formula	symmetry	case	functional	remark	ΔE_f [eV]
WTaS₂Se₂	#156	neutral W-on-Ta antisite (WTa), 24-atom supercell, referenced to the pure elements	PET-OMAD-S (machine-learned potential)	doubtful: it includes the strain energy of another functional's geometry	0.6
BiSI	#62	neutral I vacancy (VI), 24-atom supercell, referenced to the pure elements	PET-OMat-S+D3(BJ) (machine-learned potential)	doubtful: it relaxed to a cell whose proportions differ from the given one's by over 8%	2.2
TaNbS₄	#194	neutral Ta vacancy (VTa), 36-atom supercell, referenced to the pure elements	PBE+D3(BJ)	-	5.6
zinc-blende GaAs	-	neutral Ga vacancy (VGa), supercell size: 32 atoms, chemical potential limit: Ga-rich	PET-OMat-S (machine-learned potential)	-	2.9
In₃NAsSb	#156	neutral N vacancy (VN), 24-atom supercell, referenced to the pure elements	PBE+D3	doubtful: it includes the strain energy of another functional's geometry	-0.8
Sb₄S₃Te₃	#2	neutral Sb vacancy (VSb) (6-fold site), 30-atom supercell, referenced to the pure elements	r2SCAN+rVV10	doubtful: it includes the strain energy of another functional's geometry	0.5
Bi₄InSbTe₉	#1	neutral Te vacancy (VTe) (site 4 of 9), 30-atom supercell, referenced to the pure elements	PBE+D3	doubtful: it includes the strain energy of another functional's geometry	1.4
Y₂InCu	#123	neutral Cu-on-In antisite (CuIn), 32-atom supercell, referenced to the pure elements	MACE-MPA-0 (machine-learned potential)	-	0.4